dried non-crystalline SiO2 with strained, surface-exposed Si and free OH at an areal density of 1.4 nm⁻², surface Si atom (bonded to 3 O, and to F of the adsorbate; 1.5 Å below the adsorbate-free surface's top heavy atom) beside reacted F2 (split into 2 × F (on Si)), at a coverage of 0.69/nm² by r2SCAN ΔSCF on r2SCAN+rVV10 geometries (remark: its lab check passed, but had no case like this; one small patch, and a learned potential made the glass; the surface is metastable, as it has a lower form; other products may be lower) → Si 2p3/2 core ionization energy (relative to the vacuum level of the surface with no adsorbate, calibrated using one experimental peak) 109.55 eV, Si 2p3/2 binding energy shift relative to the substrate peak 0.74 eV, Si 2p3/2 XPS shift due to initial-state effects, measured from the substrate's own peak 0.45 eV, final-state term of ΔE_B(Si 2p3/2) relative to the substrate peak 0.29 eV
Si(100)-p(2×2) (clean, buckled dimers), surface Si atom (bonded to 3 Si, and to O of the adsorbate; 0.3 Å below the adsorbate-free surface's top heavy atom) beside reacted SOCl2 (split into OS (on Si) and 2 × Cl (on Si)), at a coverage of 0.85/nm² by PBEsol ΔSCF on r2SCAN+rVV10 geometries (remark: its lab check passed, but had no case like this; other products may be lower) → Si 2p3/2 core ionization energy (relative to the vacuum level of the surface with no adsorbate, calibrated using one experimental peak) 105.10 eV, Si 2p3/2 binding energy shift relative to the substrate peak 0.75 eV
bare Pnma-NiSi(010) (shortest cell edge along b), surface Si atom (bonded to 4 Ni and Si, and to F of the adsorbate; 0.1 Å above the adsorbate-free surface's top heavy atom; one of 3 alike) beside reacted SF6 (split into F3S (on Ni) and 3 × F (on Si)), at a coverage of 0.89/nm² by PBEsol ΔSCF on r2SCAN+rVV10 geometries (remark: its lab check passed, but had no case like this; the thin slab distorts; the surface is metastable, as it has a lower form; other products may be lower) → Fermi-referenced Si 2p3/2 XPS binding energy calibrated to a single measured peak 100.19 eV, Si 2p3/2 binding energy shift relative to the substrate peak 0.43 eV
clean β-Si3N4(0001) surface, Si atom (in Cl3Si; bonded to 3 Cl, and to N of the surface) of reacted SiCl4 (split into Cl3Si (on N and Si) and Cl (on Si)), at a coverage of 0.67/nm² by PBEsol ΔSCF on r2SCAN+rVV10 geometries (remark: its lab check passed, but had no case like this; the surface is metastable, as it has a lower form; other products may be lower) → Si 2p3/2 core ionization energy (relative to the vacuum level of the surface with no adsorbate, calibrated using one experimental peak) 109.04 eV, Si 2p3/2 binding energy shift relative to the substrate peak 2.31 eV
Si0.5Ge0.5(100) with OH and H coadsorbed at the Si and Ge sites, respectively, of every dimer, on alternate sides of the row, surface Si atom (bonded to 2 Si and Ge, and to O of the adsorbate; 2.5 Å below the adsorbate-free surface's top heavy atom) beside reacted O3 (split into 3 × O (on Si)), at a coverage of 0.82/nm² by HSE06 ΔSCF on r2SCAN+rVV10 geometries (remark: one random arrangement of the alloy; other products may be lower) → Si 2p3/2 core ionization energy (relative to the vacuum level of the surface with no adsorbate, calibrated using one experimental peak) 104.34 eV, Si 2p3/2 binding energy shift relative to the substrate peak 0.60 eV
bare CoSi2(111), ending in a Si-Co-Si trilayer, surface Si atom (bonded to 3 Co and 2 Si, and to O of the adsorbate; 0.1 Å below the adsorbate-free surface's top heavy atom) beside intact adsorbed W(CO)6, coverage 0.91 per nm² by RPBE ΔSCF on r2SCAN+rVV10 geometries (remark: its lab check passed, but had no case like this; partly dissociated, with a bond stretched by over 18%; at best metastable, as a reacted form is lower) → Fermi-referenced Si 2p3/2 XPS binding energy calibrated to a single measured peak 99.71 eV, Si 2p3/2 binding energy shift relative to the substrate peak 0.21 eV
bare C54-TiSi2(001), surface Si atom (bonded to 2 Si and 3 Ti, and to Pt of the adsorbate; 0.2 Å above the adsorbate-free surface's top heavy atom; one of 2 alike) beside intact adsorbed Pt(MeCp)Me3, coverage 0.64 per nm² by PBEsol ΔSCF on r2SCAN+rVV10 geometries (remark: its lab check passed, but had no case like this; the thin slab distorts; the surface is metastable, as it has a lower form; partly dissociated, with a bond stretched by over 18%; at best metastable, as a reacted form is lower) → Fermi-referenced Si 2p3/2 XPS binding energy calibrated to a single measured peak 99.41 eV, Si 2p3/2 binding energy shift relative to the substrate peak 0.25 eV
(0001)-oriented α-Al2O3 with its surface hydroxylated to 15.3 bridging OH per nm², Si atom (bonded to 2 F, and to O of the surface) of intact adsorbed SiF2, at a coverage of 0.73/nm² by r2SCAN ΔSCF on r2SCAN+rVV10 geometries (remark: its lab check passed, but had no case like this) → Si 2p3/2 core ionization energy (relative to the vacuum level of the surface with no adsorbate, calibrated using one experimental peak) 106.18 eV
Mo(110)-(2×1) with 0.5 ML of O in threefold hollow sites, Si atom (in H6NSi3; bonded to 2 H and N, and to O of the surface; one of 2 alike) of reacted trisilylamine (split into H6NSi3 (on Mo and O) and 3 × H (on Mo)), at a coverage of 0.89/nm² by RPBE ΔSCF on r2SCAN+rVV10 geometries (remark: its lab check passed, but had no case like this; other products may be lower) → Fermi-referenced Si 2p3/2 XPS binding energy calibrated to a single measured peak 101.60 eV